(110) face of bare tungsten, ordered monolayer of the carboxylic acid C12H24O3 (R-COOH → RCOO* + ½ H2, R = 11-hydroxyundecyl), surface density 4.04 molecules per nm², 2 in each cell
functional: optB88-vdW on rev-vdW-DF2 geometries
remark: not checked against measurements; noisy by about 0.05 eV
work function of the bare surface: 5.06 eV

vacant Ga site with added H near the interface between amorphous Al₂O₃ and the amorphous InGa₃Zn₂O₈ beneath it, 2.2 Å deep in a-InGa₃Zn₂O₈, measured from interface 1
functional: r2SCAN meta-GGA
remark: one site in one model; the glass itself may hold the carrier; includes a wider rearrangement of the stack; the same calculation in HSE06 missed its lab check
(+2/+1) charge transition level above the VBM of amorphous InGa₃Zn₂O₈: 0.26 eV
(+1/0) charge transition level above the VBM of amorphous InGa₃Zn₂O₈: 0.49 eV

hydroxylated m-ZrO₂(1̄11), bridging OH coverage 4.5 nm⁻², tetrakis(dimethylamido)hafnium adsorbed, 10 Pa gas pressure, 1.33 nm² cell
functional: transition-state theory on rev-vdW-DF2//r²SCAN+rVV10
remark: not checked against measurements; includes a rearrangement of the surface
log10 θeq of the intact molecule at 250 °C, neglecting reactions: -0.3

monoclinic (P21/c) ZrO2 with Mg on 3.12% of the cation sites and compensating vacancies on 1.56% of the O sites, clamped to the polar phase's (001) plane at -2% biaxial strain, in its own lowest orientation, one quasi-random Zr31MgO63 cell
functional: r²SCAN+rVV10
mean Born effective charge on Mg atoms: 2.27 e
mean Born effective charge on Zr atoms: 5.27 e
mean Born effective charge on O atoms: -2.63 e

decomposition of chemisorbed or physisorbed C₂H₂ to surface-bound CHC and H on Al/Ir-terminated IrAl(110)
functional: r²SCAN+rVV10//rev-vdW-DF2
remark: not checked against measurements
surface reaction energy ΔE, each adsorbate in its own cell: 0.47 eV

a-InGaO (In:Ga = 1:5), Ga atom (neighbours O at 1.85, 1.86, 1.90 and 1.92 Å; H at 2.06 Å; nearest metal Ga at 3.00 Å; 2.06 Å from the defect) at an O vacancy holding two H (charge +1; as two H on metals; the missing O was bonded to 1 In and 3 Ga; nearest metals Ga at 2.1 Å, Ga at 2.3 Å, In at 2.3 Å, Ga at 2.9 Å and In at 3.6 Å)
functional: r2SCAN meta-GGA
remark: a learned potential made the glass; the structure isn't a minimum in HSE06; this method's Ga and In couplings were 30 to 70% too small in two measured radicals; the isotropic part lacks core polarization; this form is never the stable one in HSE06
⁶⁹Ga Fermi-contact hyperfine constant: -133 MHz
smallest-magnitude principal value of the ⁶⁹Ga hyperfine tensor: -114 MHz
⁶⁹Ga hyperfine principal value (intermediate in magnitude): -139 MHz
principal ⁶⁹Ga hyperfine coupling constant of largest magnitude: -145 MHz

gas-phase dissociative ionization e⁻ + F2 → F⁺ + F + 2 e⁻, parent molecule: fluorine
functional: B2GP-PLYP-D3(BJ)//ωB97X-D3(BJ)
remark: this method's mean absolute error is over its lab check's limit
0 K thermochemical threshold energy: 18.70 eV

Mo₃Al (Pm3̄n), oxygen interstitial migration
functional: RPBE + harmonic transition-state theory on rescaled r²SCAN geometries and vibrations
remark: not checked against measurements
log₁₀ D (D in m²/s) at 100 °C: -11.7
log₁₀ D (D in m²/s) at 400 °C: -9.3
log₁₀ D (D in m²/s) at 800 °C: -8.4
apparent activation energy of the diffusion coefficient at 400 °C: 0.37 eV
log10 of the diffusion pre-exponential factor D0 (m²/s) at 400 °C: -6.6

monoclinic (P21/c) Hf0.5Zr0.5O2 with Al on 12.5% of the cation sites, Si on 6.25% of the cation sites and compensating vacancies on 3.12% of the O sites, stress-free, one quasi-random Hf13Zr13Al4Si2O62 cell
functional: DFT-LDA
average clamped static dielectric constant: 17.3
ε_min^S (static, smallest principal value): 15.6
ε2^S (static, ε1^S ≤ ε2^S ≤ ε3^S, principal values): 17.8
maximum principal value of the clamped static dielectric tensor (constant strain): 18.5

gas-phase reaction ReO3Me + HF → ReO3F + CH4
functional: PBE0-D3(BJ)
remark: not checked against measurements
ΔH(298 K) of reaction: -55.5 kJ/mol
reaction entropy at 298 K and 1 bar: -5 J/(mol K)

single gas-phase pair of neutral Li and Ir atoms, unrestricted formalism, lowest electronic state obtained
functional: scalar-relativistic r²SCAN
number of excess majority-spin electrons at a distance of 0.125 Å: 0.00
number of excess majority-spin electrons at a distance of 0.15 Å: 0.00
number of excess majority-spin electrons at a distance of 0.2 Å: 0.00
number of excess majority-spin electrons at a distance of 0.25 Å: 0.00
number of excess majority-spin electrons at a distance of 0.3 Å: 0.00
number of excess majority-spin electrons at a distance of 0.35 Å: 0.00

gaseous Rh(cyclo[C(CH2)CHCHCHCH])(chd), chd: 1,3-cyclohexadiene
functional: ωB97M-V//ωB97X-D3(BJ)
lowest-energy spin multiplicity: 2

4H-SiC:Bi (P63mc, [Bi] = 1.3×10²¹ cm⁻³, 2.78% of C sites), periodically repeated neutral dopants, h site coordinated by 4 Si, r2SCAN lattice constants of the pristine host, site symmetry 3m, no SOC
functional: r2SCAN meta-GGA
remark: not checked against measurements; another form is close in energy, and other methods may prefer it; the valence band edge is ill-defined
calculated mean energy of the second-lowest majority-spin impurity band in the gap (above the valence band edge): 0.63 eV
calculated bottom of the second-lowest majority-spin impurity band in the gap (above the valence band edge): 0.25 eV
calculated top of the second-lowest majority-spin impurity band in the gap (above the valence band edge): 0.920 eV
filling of the second-lowest majority-spin impurity band in the gap: 100 %
share on Bi of the second-lowest majority-spin impurity band in the gap: 30 %
percentage of the second-lowest-energy majority-spin dopant-induced gap band residing on atoms next to bismuth: 15 %

tetragonal YC₂ (I4/mmm), monocrystalline with (110) top facet, current flow in the plane of that facet and normal to [11̄1], zero surface specularity
functional: r²SCAN + a Boltzmann size-effect model
remark: not checked against measurements; its bulk resistivity comes from a calculation that missed its lab check
ρ_film (5 nm, 295 K): 21.1 uOhm cm
ρ_film (10 nm, 295 K): 17.7 uOhm cm
ρ_film (20 nm, 295 K): 16.0 uOhm cm

RuO₃ on C-precovered Ru(0001) (3.9 C/nm²), slab area 1.02 × 10⁻¹⁴ cm² per cell
functional: RPBE//rev-vdW-DF2
remark: the same calculation in rev-vdW-DF2 missed its lab check on clean surfaces; the layer rearranges into a higher form than its reference, and a lower one may exist; an adsorbed state may be short-lived; the search may have missed a lower arrangement of the layer
adsorption energy (negative values indicate binding): -2.44 eV
adsorption energy relative to that on the clean surface (positive = destabilized): 1.12 eV

interstitial H in amorphous In-Ga-Zn oxide (In:Ga:Zn = 1:3:6), 154-atom sample no. 1
functional: HSE06 (relaxed in HSE06)
remark: a learned potential made the glass; the activation energy is too high, to judge by measurements
long-range Em from the lowest-energy site in the +1 charge state: 1.34 eV